Simulation summary

Experimentally, NaI (Fm-3m) at ambient pressure has a = 6.46 Å (300 K) and a density of 3.67 g/cm³ (nominal density). NaI in Fm-3m (at 1 GPa) was studied in r²SCAN, where its lattice parameter a equals 6.340 angstrom, its density equals 3.907 g cm⁻³, its mean nearest-neighbor separation equals 3.170 angstrom, its smallest first-neighbour distance of sodium equals 3.170 angstrom, its longest Na–neighbour distance in the first coordination sphere equals 3.170 angstrom and its volumetric strain equals -4.873 %.